{"compound": "NaB₉As₂P₈", "space_group": "C222", "method": "r2SCAN", "volume [A^3/atom]": 12.9}
{"compound": "BaBi₂O₄", "space_group": "C2/m", "method": "r²SCAN+rVV10", "bulk modulus K [GPa]": 29}
{"compound": "Ce₂AlN₃", "space_group": "C2/c", "method": "r2SCAN", "formation energy from the elements [eV atom⁻¹]": -1.58}
{"compound": "Ti₄Au₂SiC₂", "space_group": "R3m", "method": "r2SCAN", "formation energy from the elements [eV atom⁻¹]": -0.69}
{"compound": "ZrAs3", "space_group": "P21/m", "system": "no spin", "method": "r²SCAN+D4", "volume [A^3/atom]": 20.3}
{"compound": "TiTaN₂", "space_group": "Cm", "method": "r2SCAN", "elastic shear modulus [GPa]": 174, "Young's modulus [GPa]": 433}
{"compound": "W₂CoGe", "space_group": "P4/nmm", "method": "r2SCAN", "theoretical density [g cm⁻³]": 14.19, "cohesive energy Ec [eV atom⁻¹]": 5.98, "DOS at EF [per eV per atom]": 0.07}
{"compound": "CsTa₃Mo₆Si₁₈N₃₆", "space_group": "P6̄m2", "system": "(0001) facet, slab: large", "method": "learned potential, on a structure that it relaxed and DFT didn't", "O adsorption energy from a machine-learned potential (geometry optimized with that potential, not DFT) [eV]": 2.25}
{"compound": "Y₆N₅", "space_group": "C2/m", "method": "r2SCAN", "net magnetic moment μ [μB per atom]": 0.00}
{"compound": "TlGe₅₂Bi", "space_group": "R3m", "system": "(112̄0) facet", "method": "r2SCAN", "surface energy σ [J m⁻²]": 1.07}
{"compound": "Zr₄SnS₈", "space_group": "R3̄m", "method": "r2SCAN", "formation energy from the elements [eV atom⁻¹]": -1.59}
{"compound": "Ta₃Ru₈Al₃Sn₂", "space_group": "R3̄m", "method": "r²SCAN+rVV10", "theoretical density [g cm⁻³]": 11.68, "energy relative to competing phases [meV per atom]": 16, "cohesive energy Ec [eV atom⁻¹]": 6.69, "DOS at EF [per eV per atom]": 0.02}
{"compound": "PdPt₃Hg₄", "space_group": "P4/mmm", "system": "(1 1 0) facet", "method": "PBEsol", "surface energy σ [J m⁻²]": 1.09}
{"compound": "Sc₁₅VReRu₈Pt₇", "space_group": "R3m", "system": "(011̄8) facet", "method": "PBEsol", "surface energy σ [J m⁻²]": 2.18}
{"compound": "CaZr(AsO₄)₂", "space_group": "I4̄m2", "method": "HSE06", "net magnetic moment μ [μB per atom]": 0.00}
{"compound": "CsLa₄Ta₅W₃O₂₈", "space_group": "P1", "method": "r2SCAN", "elastic shear modulus [GPa]": 25, "Young's modulus [GPa]": 57}
{"compound": "Ir₂Ga₂Sn", "space_group": "Pcca", "method": "r2SCAN", "theoretical density [g cm⁻³]": 12.88, "energy relative to competing phases [meV per atom]": 27, "cohesive energy Ec [eV atom⁻¹]": 5.01, "DOS at EF [per eV per atom]": 0.16}
{"compound": "Li2Pd2In", "space_group": "R-3m", "method": "r²SCAN+rVV10", "elastic shear modulus [GPa]": 21, "Young's modulus [GPa]": 57}
{"compound": "GeAs₂O₇", "space_group": "P1̄", "system": "(0 1 1) facet", "method": "r²SCAN+rVV10", "ionization energy (IE) calculated with a semilocal XC functional [eV]": 9.85, "χ (semilocal DFT) [eV]": 6.31}
{"compound": "CaYSbTe", "space_group": "P4/mmm", "system": "Hᵢ", "method": "r2SCAN", "binding energy Eb of one inserted H atom [eV]": -1.13, "ΔV_rel(H_i) [Å^3]": -0.3, "change in total magnetic moment of the cell on adding one H atom [Bohr magnetons]": 0.00}
{"compound": "gamma-Si₃N₄", "space_group": "Fd3̄m", "system": "(1 0 0) facet", "method": "band alignment in G0W0 (on r²SCAN's bands)", "remark": "about 0.3 eV more on a face of like energy", "G0W0 ionization potential [eV]": 8.34, "depth of the G0W0 conduction band minimum below the vacuum level at the most stable surface [eV]": 2.87, "observed": "Si3N4 (amorphous): electron affinity = 2.1 eV"}
{"compound": "ordered ZnTe₀.₇₅Se₀.₂₅", "space_group": "P4̄3m", "method": "derived from a search for surface states (r²SCAN+rVV10)", "surface-to-bulk band gap ratio (semilocal DFT) [%]": 100}
{"compound": "Sc₇GeS₅", "space_group": "Cmcm", "method": "r²SCAN+rVV10", "bulk modulus K [GPa]": 103}
{"compound": "Cd₂Al₂O₅", "space_group": "Cc", "method": "r2SCAN", "theoretical density [g cm⁻³]": 5.95, "cohesive energy Ec [eV atom⁻¹]": 4.95}
{"compound": "Ti5Rh8Ga3", "space_group": "Cm", "method": "r2SCAN", "formation energy from the elements [eV atom⁻¹]": -0.87}
{"compound": "NiGa₂", "space_group": "Immm", "method": "r2SCAN", "bulk modulus K [GPa]": 118}
{"compound": "Bi₂In₃O₄F₇", "space_group": "Aem2", "method": "r²SCAN+rVV10", "net magnetic moment μ [μB per atom]": 0.00}
{"compound": "KTiRu₂O₆", "space_group": "Cmcm", "method": "r2SCAN", "remark": "the magnetic order is undecided", "net magnetic moment μ [μB per atom]": 0.10}
{"compound": "CdBeSe₂", "space_group": "I4̄2d", "method": "HSE06", "theoretical band gap [eV]": 2.78}
{"compound": "Ti₅Al₁₁", "space_group": "C2/m", "system": "(1 0 0) facet", "method": "r2SCAN", "surface energy σ [J m⁻²]": 1.40}
{"compound": "AlSi2Te", "space_group": "P-3m1", "method": "HSE06", "theoretical band gap [eV]": 1.38}
{"compound": "Li₁₀BaLa₄Al₄SiO₂₀", "space_group": "Cm", "method": "PBE0", "theoretical band gap [eV]": 7.12}